Computed values

Formula, Case, Functional, Remark, Activation energy [eV], "Reaction energy ΔE, products in the adsorbed state [eV]", ΔE_rxn to the separated products [eV], Desorption energy of the gaseous by-product [eV]
amorphous HfO2 with 6.7 OH/nm², "reaction C8H17S* + H* → OctSH at a full inhibitor layer of 1-octanethiol (bound by OctSH + OH* → C8H17S* + H2O; 4.2 per nm²), 1.19 nm² cell", r²SCAN+rVV10, this method missed its lab check on layers' densities and losses; one patch of a glass that a learned potential made, 0.60, -0.26, 1.24, 1.49